DFT results

free-standing (110) slab of tetragonal (P42/nmc) Hf$_{0.5}$Zr$_{0.5}$O$_2$ with 6 cation layers, Miller indices referred to a 3.6 × 3.6 × 5.2 Å cell, alternating Hf and Zr planes, 4 H$_2$O adsorbed per 26 Å² cell on each surface by r2SCAN+rVV10 (remark: not checked against measurements) => d_1,2 (cation layers numbered from the surface, mean of both surfaces) 2.533 Å, d_2,3 (cation layers numbered from the surface, mean of both surfaces) 2.525 Å, d_3,4 (cation layers numbered from the surface, mean of both surfaces) 2.535 Å
free-standing (111) slab of nonpolar orthorhombic (Pbcn) HfO$_2$ with 8 cation layers, indexed with a = 4.9 Å, b = 5.7 Å, c = 5.2 Å, no adsorbates by r2SCAN+rVV10 (remark: not checked against measurements) => d_1,2 (cation layers numbered from the surface, mean of both surfaces) 3.019 Å, d_2,3 (cation layers numbered from the surface, mean of both surfaces) 3.032 Å, d_3,4 (cation layers numbered from the surface, mean of both surfaces) 3.026 Å, d_4,5 (cation layers numbered from the surface, mean of both surfaces) 3.027 Å
a free-standing (110) film of 8 cation layers cut from polar orthorhombic (Pca21) ZrO2, polar axis c, with 3 × (O replaced by NH) on each face per 37 Å² cell by r2SCAN+rVV10 (remark: not checked against measurements; sensitive to the arrangement of H) => d_1,2 (cation layers numbered from the higher-E$_{vac}$ surface) 1.570 Å, d_2,3 (cation layers numbered from the higher-E$_{vac}$ surface) 2.020 Å, d_3,4 (cation layers numbered from the higher-E$_{vac}$ surface) 1.650 Å, d_4,5 (cation layers numbered from the higher-E$_{vac}$ surface) 2.015 Å, d_5,6 (cation layers numbered from the higher-E$_{vac}$ surface) 1.654 Å, d_6,7 (cation layers numbered from the higher-E$_{vac}$ surface) 2.004 Å
substrate-free TiO$_2$ film (tetragonal rutile, P42/mnm) with (110) orientation and 8 layers of cations, adsorbate-free by r2SCAN+rVV10 (remark: not checked against measurements) => d_1,2 (cation layers numbered from the surface, mean of both surfaces) 3.253 Å, d_2,3 (cation layers numbered from the surface, mean of both surfaces) 3.318 Å, d_3,4 (cation layers numbered from the surface, mean of both surfaces) 3.233 Å, d_4,5 (cation layers numbered from the surface, mean of both surfaces) 3.294 Å
freestanding Ga$_2$O$_3$ membrane with (010) faces and 10 cation layers, taken from the β polymorph (C2/m), 12.2 × 3.0 × 5.8 Å cell setting, -2% equibiaxial strain, adsorbate-free by r2SCAN+rVV10 (remark: not checked against measurements) => d_1,2 (cation layers numbered from the surface, mean of both surfaces) 1.764 Å, d_2,3 (cation layers numbered from the surface, mean of both surfaces) 1.468 Å, d_3,4 (cation layers numbered from the surface, mean of both surfaces) 1.590 Å, d_4,5 (cation layers numbered from the surface, mean of both surfaces) 1.520 Å, d_5,6 (cation layers numbered from the surface, mean of both surfaces) 1.560 Å
free-standing α-Al$_2$O$_3$(10$\bar{1}$0) thin film (corundum, R$\bar{3}$c, 12 cation layers), Miller indices referred to a 4.8 × 4.8 × 13.0 Å cell, 2 NH$_3$ adsorbed per 62 Å² surface cell on each side by r2SCAN+rVV10 (remark: not checked against measurements) => d_1,2 (cation layers numbered from the surface, mean of both surfaces) 1.335 Å, d_2,3 (cation layers numbered from the surface, mean of both surfaces) 1.418 Å, d_3,4 (cation layers numbered from the surface, mean of both surfaces) 1.358 Å, d_4,5 (cation layers numbered from the surface, mean of both surfaces) 1.375 Å, d_5,6 (cation layers numbered from the surface, mean of both surfaces) 1.369 Å, d_6,7 (cation layers numbered from the surface, mean of both surfaces) 1.374 Å